DFT results

According to LDA, Fe3PdB2 in Fmm2 has a density of states within about 0.4 eV of the Fermi energy of 0.801 states/eV per atom, a spin polarization near the Fermi level of -31.81 % and a maximum local spin moment of 2.112 μ_B.

At the HSE06 level, B19 MoRh (remark: doubtful: it includes the strain energy of another functional's geometry) shows a ΔHf of -0.23 eV/atom.

According to r²SCAN+D4, Ca2MgTe3 in P-3m1 has a total (electronic + ionic) dielectric constant of 14.0.

According to r2SCAN, WMo2Cr in F-43m has a volume of 14.7 Å^3/atom.

At the HSE06 level, LaPd2Al in R-3m (remark: without LO-TO splitting) shows a highest optical phonon frequency at Γ of 278 1/cm.

At the HSE06 level, Zr3SnH in Pm-3m shows a calculated energy gap of 0.00 eV.

At the r²SCAN+D3(BJ) level, Sr2AuP in R3m (remark: doubtful: it includes the strain energy of another functional's geometry) shows a total-energy difference E − E_Fm-3m of 62.14 meV per atom.

According to rev-vdW-DF2, BaSrCu2Sb2 in Imm2 has a calculated energy gap of 0.00 eV.

According to HSE06, Zn5CdS4Te2 in Cm has a calculated energy gap of 1.76 eV.

According to HSE06, KLa2FeO6 in R-3 has a volume of 14.3 Å^3/atom.

At the r2SCAN level, Cd2Hg2SeTe3 in P3m1 shows a ΔHf of -0.39 eV/atom.

At the MACE-MPA-0+D3(BJ) (machine-learned potential) level, ordered MoS0.5SeTe0.5 in R3m (+2.4% biaxial strain in the (0001) plane) shows a lowest ω_opt(Γ) (< 0 if imaginary) of 25.94 1/cm.

According to PBEsol, PtCdAg2 in P4mm has a θD from elastic constants of 238.6 K.

At the LDA level, ordered CdBeS0.5Se1.5 in Amm2 shows a direction-averaged hole mass mh (harmonic mean) of 0.289 m_e.

At the HSE06 level, Sc3ZnAl3Ge2 in P-62m (remark: doubtful: it includes the strain energy of another functional's geometry) shows a ΔHf of -0.61 eV/atom.

According to r²SCAN-L, MgScAg4 in F-43m has a ΔHf of -0.07 eV/atom.

At the LDA level, ZrMo2SiC4 in P3m1 (+1% biaxial strain in the (10-10) plane, other dimensions held) shows a density of states within about 0.2 eV of the Fermi energy of 0.357 states/eV per atom.

According to r2SCAN, Sc2SiSe in P4/mmm has a lattice parameter along the a axis of 3.872 Å, a cell parameter along the c axis of 5.447 Å, a theoretical density of 4.006 g/cm3 and an average nearest-neighbor distance of 2.723 Å.

According to PBEsol, In6NP4As in R3 (+1% biaxial strain in the (0001) plane) (remark: without LO-TO splitting) has a highest optical phonon frequency at Γ of 443 1/cm.

At the MACE-MPA-0 (machine-learned potential) level, VAu5 in P4/mmm (remark: not the ground state) shows a lowest ω_opt(Γ) (< 0 if imaginary) of 32.78 1/cm.

At the r²SCAN+rVV10 level, Ga2AlB2N5 in Imm2 (at 4 GPa) (remark: without LO-TO splitting) shows a highest optical phonon frequency at Γ of 1027 1/cm.

At the r2SCAN level, B2 TiRu in Pm-3m shows a density of states within about 0.4 eV of the Fermi energy of 0.249 states/eV per atom, a polycrystalline shear modulus in the Voigt-Reuss-Hill approximation of 119.4 GPa, a Young's modulus (Voigt–Reuss–Hill average) of 305.2 GPa, an elastic constant C11 of 454.4 GPa, an elastic constant C12 of 117.5 GPa and an elastic constant C44 of 94.51 GPa.

At the MACE-MPA-0 (machine-learned potential) level, HfTaNbC2 in Imm2 (+1% biaxial strain in the (001) plane) shows a total energy per atom referenced to zero strain of 3.706 meV per atom and a mean in-plane stress σ∥ (positive = tensile) of 4.234 GPa.

At the r2SCAN level, L12-ordered Fe3Pt (+1.2% biaxial strain in the (110) plane) (remark: without LO-TO splitting) shows a highest optical phonon frequency at Γ of 284 1/cm.

According to LDA, strontium peroxide (SrO2) in Cmcm has a calculated lowest direct bandgap of 2.697 eV.

At the PBEsol level, Ti2Co in I4/mcm shows a ΔHf of -0.29 eV/atom.

At the HSE06 level, BaAu2BAs in I4mm shows a volume of 24.0 Å^3/atom.

According to Stillinger-Weber (force field), ordered Cd0.4Hg0.4Zn0.2S in I-4m2 (-0.5% biaxial strain in the (001) plane) has a volume of 23.7 Å^3/atom.

According to PET-OMat-S (machine-learned potential), CoAgSn2 in P-3m1 has a bulk modulus K of 77 GPa.

According to N12-SX, Hf4NiSi in I422 has a density of states within about 0.2 eV of the Fermi energy of 0.671 states/eV per atom.

According to r2SCAN, PdCu6Zn in P4/mmm has a ΔHf of -0.09 eV/atom.

At the LDA level, SrAl2SiSn in P3m1 shows a ΔHf of -0.30 eV/atom.